Computed values

## isolated neutral Se–Rb atom pair, lowest electronic state found, spin-unrestricted
scalar-relativistic r2SCAN results
N$_{α}$ − N$_{β}$ at R = 1.3 Å: 1
N$_{α}$ − N$_{β}$ at R = 1.4 Å: 1
N$_{α}$ − N$_{β}$ at R = 1.5 Å: 1
N$_{α}$ − N$_{β}$ at R = 1.6 Å: 1
N$_{α}$ − N$_{β}$ at R = 1.8 Å: 1
N$_{α}$ − N$_{β}$ at R = 2 Å: 1

## WO(OH)Cl$_{2}$(a) → WOCl$_{2}$(a) + OH(a) at the Si-terminated WSi$_{2}$(112) surface, tetragonal polymorph
optB88-vdW//rev-vdW-DF2 results
remark: the same calculation in rev-vdW-DF2 missed its lab check; the surface itself rearranges
transition-state energy relative to the adsorbed reactant: 0.14 eV

## bare amorphous InGaZnO4, Ta atom (in C10H30N5Ta; bonded to 5 N, and to O of the surface) of reacted Ta(NMe2)5 (split into C8H24N4Ta (on Ga and O) and C2H6N (on Ga)), coverage 0.86 per nm²
r2SCAN ΔSCF on r2SCAN+rVV10 geometries results
remark: its lab check passed, but had no case like this; one small patch, and a learned potential made the glass; its calibration, in a metal, may not carry over; other products may be lower; less sure for a transition metal in a compound
tantalum 4f7/2 ionisation energy referred to the adsorbate-free surface's vacuum level after calibration against a single measured line: 30.86 eV

## GaN (wurtzite), Sc content 25% of all cation sites, Sc in alternate (0001) layers only, stress-free, Ga36Sc12N48 cell, uniform polarization reversal through the layered hexagonal structure
HSE06 on r2SCAN+rVV10 geometries results
calculated bandgap energy (at the transition state): 2.26 eV

## reaction Al3Sc(s) + AlH3(N(CH3)3)(g) → Al4C3(s) + ScN(s) + 6 H2(g)
rev-vdW-DF2 results
remark: this method missed its lab check, putting depositions too far uphill
electronic reaction energy ΔE$_{r}$: -2.34 eV
free energy of reaction, ΔG$_{r}$, at 200 °C and a partial pressure of 1 bar for each gas: -5.94 eV
free energy of reaction, ΔG$_{r}$, at 300 °C and a partial pressure of 1 bar for each gas: -6.46 eV
free energy of reaction, ΔG$_{r}$, at 400 °C and a partial pressure of 1 bar for each gas: -7.01 eV

## gaseous Te(vinyl)⁻, anion of: vinyltellurium
ωB97M-V//ωB97X-D3(BJ) results
ground-state 2S + 1 value: 1

## Si–O bond cleavage by H$_{3}$PO$_{4}$ in the low-k organosilicate cluster model Si(CH$_{3}$)(OH)$_{2}$-OSiH$_{3}$ in aqueous solution, 3 further explicit waters, etchant at 1 mol/L, associative path
ωB97M-V/C-PCM//B3LYP-D4 results
remark: this method missed its lab check; the change with temperature is unreliable
common logarithm of the transition-state theory (TST) rate per bond per second in 1 molar etchant at 80 °C: -1.7
common logarithm of the transition-state theory (TST) rate per bond per second in 1 molar etchant at 160 °C: -1.0

## beta-Si3N4 (P63/m), Cr on Si's site, charge -2, spin 2, about Cs symmetry, nucleus: Cr with 4 N at 1.94 to 2.00 Å, part of the defect and with the most spin
HSE06 results
remark: not checked against measurements; the sign means little, as η is near 1
eQV_zz/h at the ⁵³Cr nucleus: 37.5 MHz
quadrupolar asymmetry parameter η$_{Q}$: 0.95

## 3R-Nb$_{2}$CS$_{2}$, r2SCAN structure
r2SCAN with spin–orbit coupling results
remark: without dispersion, so weakly bound layers or chains may lie too far apart
specific Sharvin conductance, (0001) plane: 0.122 ×10¹⁵ S/m²
specific Sharvin conductance, (10$\bar{1}$0) plane: 0.480 ×10¹⁵ S/m²
specific Sharvin conductance, (11$\bar{2}$0) plane: 0.485 ×10¹⁵ S/m²
specific Sharvin conductance, (10$\bar{1}$1) plane: 0.479 ×10¹⁵ S/m²

## a-SiO$_{2}$, one CO2 molecule, at one cell's lowest site, centred 3.04 Å from the nearest atom of the undisturbed glass, closest contact O to O 3.04 Å, at rest
r2SCAN+rVV10 results
remark: a learned potential made the glass
harmonic vibrational frequency of the guest's 7th highest mode with the glass atoms frozen: 60 cm-1
harmonic vibrational frequency of the guest's 8th highest mode with the glass atoms frozen: 60 cm-1
harmonic vibrational frequency of the guest's 9th highest mode with the glass atoms frozen: 40 cm-1

## isolated Ru(ads) on biaxially strained Co(0001) (ε = −1.5%, compressive)
RPBE results
minimum adatom–Co distance at the TS of the lowest-barrier hop: 2.31 Å
Δz from the clean surface's topmost atom, at the saddle point of the hop with the lowest activation energy: 1.85 Å
atoms-in-molecules (AIM) charge at the saddle point of the minimum-barrier hop: -0.10 e
adatom local spin magnetic moment, magnitude, by Hirshfeld analysis at the saddle of the minimum-barrier hop: 2.10 μ_B

## a-In-Ga-O (cation ratio In:Ga = 1:1), Ga atom (bonded to 4 O at 1.80 to 1.85 Å), defect-free, quenched sample 4
LAK on r2SCAN geometries results
remark: such values missed their lab check; a learned potential made the glass
nuclear quadrupole coupling constant C_Q of ⁷¹Ga: -12.8 MHz